Calculated properties

According to r²SCAN+rVV10, Sc(0001)/B-terminated TiB2(0001) has an interfacial cleavage energy of 6.01 J/m^2, an effective work of adhesion min(W_sep, 2γ_metal) of 3.00 J/m^2, a contact angle of 0 ° and a film–substrate separation of 1.73 Å. At the r²SCAN+rVV10 level, Fm-3m ZrN(100) on Pca21 HfO2(100) (remark: this method failed a lab check: work of separation) shows a work of separation (WoS) of 1.99 J/m^2.